Calculated properties

Within HSE, Sc5YP6(010) in C2/m (t_film = 5.6 Å) (remark: doubtful) is found to have a calculated direct band gap of 0.245 eV. wurtzite MgSe in P63mc was studied in HSE, where its calculated largest energy gap near the Fermi level equals 3.615 eV and its calculated occupied-unoccupied gap equals 3.615 eV. Experimentally, MgSe (zincblende, F-43m) has a band gap of 4.0 eV. Y2MgS3 in P-3m1 was studied in GGA-PBEsol, where its elastic modulus C44 equals 65.13 GPa, its isotropic Poisson ratio (VRH) equals 0.272, its longitudinal wave speed cL in a polycrystal equals 6.043 km s⁻¹, its vt (polycrystal) equals 3.381 km s⁻¹ and its ΘD (elastic) equals 416.1 K. Within r²SCAN, Sc5AsTe5 in C2/m is found to have an atomic volume of 26.4 Å³/atom. Zn4Cu5Ag(101) in P4/mmm (t_film = 11.4 Å) was studied in r²SCAN, where its vacuum work function equals 4.22 eV. Within HSE12, Ta7YSe4 in Imm2 (large pair separation) (remark: doubtful: it includes the strain energy of another functional's geometry) is found to have a pair interaction energy E_int (negative values indicate attraction) of -3.190 eV. Within r2SCAN+rVV10, corundum-type V2O3 is found to have a density of states within about 0.4 eV of the Fermi energy of 0.480 states/eV per atom, a degree of spin polarisation around EF of 99.01 % and a largest local spin magnetic moment μ_spin of 1.657 μ_B. Experimentally, it has an ordered moment of 1.2 μB (for V). Within HSE, the (100) surface of Sr2CuO2ClI in I4mm (4.0 Å film) (remark: doubtful: it includes the strain energy of another functional's geometry) is found to have a surface energy γ of 0.59 J/m2. Within HSE, rhodium on the cobalt site in Sn2Co in I4/mcm (1/8 substitution) is found to have a ΔE_sub of -2.02 eV. A freestanding sheet of Mo3S3SeTe2 in Cm (layer count 2) was studied in r2SCAN+rVV10 (remark: doubtful), where its conduction band minimum below the vacuum level equals 3.54 eV. Within HSE, AuAgTe(001) in C2/m (t_film = 5.6 Å) (remark: doubtful) is found to have a calculated band gap of 0.51 eV. Co3Ta(100) in I4/mmm (t_film = 5.4 Å) was studied in PBEsol+DMFT, where its largest long-lived d-shell local moment in the paramagnetic state equals 1.325 μ_B, its max. instantaneous d moment equals 1.770 μ_B and its quasiparticle mass enhancement equals 2.613. Within optB88-vdW, SnLi2O3(100) in Cmc21 (t_film = 5.0 Å) is found to have a calculated band gap of 2.68 eV. Within r²SCAN, a neutral vacant aluminum site (site 1 of 4) in Al4CuNi2 in R3m (28-atom cell, chemical potentials of the pure elements) is found to have a formation energy E_f of 1.74 eV. Within GGA-PBEsol, Sn2In3Mg(010) in Cmmm (t_film = 7.1 Å) (remark: doubtful) is found to have a density of states within about 0.2 eV of the Fermi energy of 0.560 states/eV per atom. Within HSE, a neutral Ti-on-Zn antisite in Ti2Rh9Zn in P4/mmm (48-atom cell, from the pure elements) (remark: doubtful: it includes the strain energy of another functional's geometry) is found to have a formation energy E_f of -2.44 eV. Neutral interstitial fluorine in In3PAs2 in P63mc (36-atom cell, chemical potentials of the pure elements) was studied in GGA-PBEsol, where its formation energy E_f equals -2.23 eV. Sn4Pb4Se5STe2 in Fmm2 was studied in AM05 (remark: doubtful: it includes the strain energy of another functional's geometry), where its heat of formation equals -0.47 eV/atom. GaIr6Mo in P4/mmm was studied in r²SCAN, where its calculated band gap equals 0.00 eV. A neutral vacant titanium site in Cu3TiS4 in I-42m (32-site supercell) was studied in optPBE-vdW, where its density of states within about 0.4 eV of the Fermi energy equals 0.728 states/eV per atom. Thallium on the aluminum site in Al3AuCa3Ge2 in P31m (1/9 substitution) was studied in GGA-PBEsol, where its ΔE_sub equals 0.60 eV. Oxygen on the nitrogen site (6-fold site) in NbCa3N3 in Cmcm (1/12 substitution) was studied in LDA, where its calculated occupied-unoccupied gap equals 0.000 eV. Within vdW-DF-C09, a freestanding sheet of SnTiSe4 in C2/m (layer count 2) is found to have a vacuum work function of 5.99 eV. Within GGA-PBEsol, a neutral vacant tungsten site (site 2 of 2) in W2InCuO8 in P2 (24-atom cell, chemical potentials of the pure elements) is found to have a formation energy E_f of 12.42 eV.